- orthorhombic AlCuPt2 in Pmmm: PET-OMAD-S (machine-learned potential) shear modulus (Hill average) 77.67 GPa, Young's modulus (Hill average) 206.5 GPa, Poisson's ratio (Hill average) 0.330, longitudinal speed of sound in a polycrystal 4.565 km/s, transverse speed of sound in a polycrystal 2.302 km/s, elastic Debye temperature 321.8 K
- GeS, aluminum-on-germanium substitution in a sheet, sublattice concentration 1/16: DFT-HSE06 (remark: doubtful) electron affinity 4.00 eV
- Mg4Zn3 in R-3, Li substituting for Mg (next to 8 Mg and 6 Zn), 1 in 16: DFT (LDA) (remark: doubtful: it includes the strain energy of another functional's geometry) substitution energy -0.49 eV
- trigonal Zn3Hg3S2Se4 in P3m1, antimony-on-zinc substitution (site 2 of 3), sublattice concentration 1/12: DFT-HSE06 calculated widest gap near the Fermi level 0.292 eV, calculated gap between filled and empty levels 0.000 eV
- LaPt in Fm-3m, (110) surface, 16.8 Å film: CHGNet 0.3.0 (machine-learned potential) surface energy 0.69 J/m²
- rhombohedral Al5PSb4 in R3m: DFT-r2SCAN volume 27.6 Å³ per atom
- PdAu2Al6 in Immm: HSEsol+SOC calculated band gap 0.00 eV
- orthorhombic GeS2(010) slab in Fdd2, film 20.7 angstroms in thickness: DFT-r2SCAN mean distance to the nearest neighbour 2.227 Å, distance between the film's outermost nuclei 19.19 Å, shortest distance between two atoms 2.204 Å